LAK on r²SCAN geometries run on InGaZnO4 with an amorphous structure, O atom (bonded to 1 In and 3 Zn; 3.97 Å from the defect) at interstitial H (charge +1; as a hydroxyl; nearest metals Ga at 2.3 Å, Zn at 2.4 Å, Zn at 2.6 Å, In at 2.8 Å and In at 2.8 Å) (remark: such values missed their lab check; a learned potential made the glass; includes a lasting rearrangement of the glass) finished: nuclear quadrupole coupling constant C_Q of ¹⁷O = 4.34 MHz
HSE06 on r²SCAN geometries run on amorphous phase of In-Ga-Zn-O with 1:3:6 cation stoichiometry, O atom (bonded to 1 In, 1 Ga and 2 Zn; 2.89 Å from the defect) at an O vacancy (charge +2; the missing O was bonded to 1 Ga and 2 Zn; nearest metals Zn at 1.9 Å, Ga at 2.4 Å, Zn at 2.5 Å, Ga at 2.8 Å and Zn at 3.6 Å) (remark: such values missed their lab check; a learned potential made the glass) finished: nuclear quadrupole coupling constant C_Q of ¹⁷O = 4.76 MHz